formula & case & method & remark & log10 of the uptake rate ratio of Ru(0001) to Si3N4 at 150 °C & log10 of the uptake rate ratio of Ru(0001) to Si3N4 at 250 °C & log10 of the uptake rate ratio of Ru(0001) to Si3N4 at 350 °C \\
\hline
pristine Ru(0001) compared with an amorphous Si3N4 surface carrying 4.3 NH2 and 4.3 NH groups per nm² & initial uptake of bis(ethylcyclopentadienyl)ruthenium after the inhibitor methoxytrimethylsilane (100 Pa; a layer with a one-molecule gap in each cell wherever it stays), precursor at 10 Pa & transition-state theory on rev-vdW-DF2//r2SCAN+rVV10 (no better than guessing on published processes) & this method missed its lab check on sticking probabilities; first steps on ideal surfaces, not a film's selectivity; one patch of a glass that a learned potential made; the slab has a lower form; this approach missed its lab check on selectivity; uptake on Ru(0001) is rough; uptake on Si3N4 is rough & 20.4 & 16.5 & 13.8 \\